Calculations on the TbMg(110)/RuO2(100) interface with r2SCAN+rVV10 yield a work of separation W_sep of 6.56 J m-2, a shortest nearest-neighbor distance across the interface of 1.94 Å and a work function of TbMg minus that of RuO2 of -2.14 eV. With r2SCAN+rVV10 with HSE06 band edges, we obtain for the GaBO3(10-14)/SrTiO3(110) interface a valence band offset of GaBO3 with respect to SrTiO3 of -1.07 eV and a conduction band offset of GaBO3 with respect to SrTiO3 of 1.90 eV. With r2SCAN, we obtain for Cd in place of Al, Ga or In at the interface of In0.5Al0.5As on In0.5Ga0.5As(001) (1.44×10¹⁴ per cm²) a segregation energy from bulk In0.5Ga0.5As of 0.02 eV, a segregation energy from bulk In0.5Al0.5As of -0.11 eV and an energy of partitioning from In0.5Ga0.5As into In0.5Al0.5As of 0.14 eV. Calculations on the YCu5(10-10)/orthorhombic BaTiO3(100) interface with r2SCAN+rVV10 yield a shortest nearest-neighbor distance across the interface of 1.96 Å and a dipole-induced potential shift at the interface of -0.80 eV. Calculations on 4H-SiC with a Mg0.7Hf0.3O1.3 overlayer with r2SCAN with hybrid band edges (remark: a learned potential made the glass) yield a valence band offset of 4H-SiC with respect to Mg0.7Hf0.3O1.3 of 2.587 eV. With r2SCAN+rVV10 with HSE06 band edges, we obtain for P21/c La2SiO5(10-1) on R-3m LaSb5O12(10-14) a valence band offset of La2SiO5 with respect to LaSb5O12 of -0.22 eV and a conduction band offset of La2SiO5 with respect to LaSb5O12 of 1.32 eV. Calculations on P63/mmc WSe2(0001) on P4/nmm LaCuOS(001) with r2SCAN+rVV10 with HSE06 band edges yield a valence band offset of WSe2 with respect to LaCuOS of -0.48 eV and a conduction band offset of WSe2 with respect to LaCuOS of -1.92 eV. With r2SCAN+rVV10, we obtain for the Nb2AlC(0001)/rhombohedral BaTiO3(11-20) interface a shortest nearest-neighbor distance across the interface of 2.10 Å and a dipole-induced potential shift at the interface of 1.26 eV.